According to RPBE, the (110) surface of B19 TiAu in Pmma (3.6 Å film) has a total magnetic moment per atom of 0.70 μB/atom.

According to r2SCAN+SOC, a neutral titanium vacancy (VTi) in orthorhombic ordered Zr0.5Ti0.5Si2 in Amm2, orthorhombic (30-atom supercell, elemental reference states) (remark: doubtful: it includes the strain energy of another functional's geometry) has a ΔE_f of 3.03 eV.

According to PBEsol, Fe3NiB4 in Pm has a formation enthalpy of -0.43 eV per atom.

At the SevenNet-l3i5 (machine-learned potential) level, monoclinic In2ScGa2AlN6 in Cm, monoclinic shows a formation enthalpy of -0.61 eV per atom.

According to PBEsol, rhombohedral intermetallic VCo2Ni in R-3m, rhombohedral has an atomic volume of 10.5 Å3/atom.

According to PW91, the monoclinic GaAl3PSb3(010) surface in Cm, monoclinic (8.5 Å thick film) has an electron affinity χ of 4.01 eV.

At the PBE level, the rhombohedral Al4PAs2Sb(11-20) surface in R3m, rhombohedral (10.2 Å thick film) shows a surface energy of 0.61 J/m².

According to r2SCAN, a neutral Al vacancy (site 2 of 2) in GaAl2Sb3 in P3m1 (24-atom cell) has an average displacement of first-nearest-neighbor atoms away from the defect site of -0.191 Å and a largest displacement of a host atom of 0.233 Å.

At the PBEsol level, the (11-20) surface of RbSbF6 in R-3 (15.5 Å film) shows an electron affinity χ of 4.60 eV.

At the r2SCAN level, a neutral Si vacancy (next to 3 C) in Si4C3Ge in Amm2 (32-atom cell, from the pure elements) shows a ΔE_f of -0.52 eV.

According to WC, the cubic PdAsSe(110) surface in P213, cubic (4.3 Å thick film) (remark: doubtful: it includes the strain energy of another functional's geometry) has a surface energy of 0.82 J/m².

According to PBE+rVV10L, orthorhombic Ti3MoCN in Imm2, orthorhombic (remark: doubtful: it includes the strain energy of another functional's geometry) has a formation enthalpy of -0.84 eV per atom.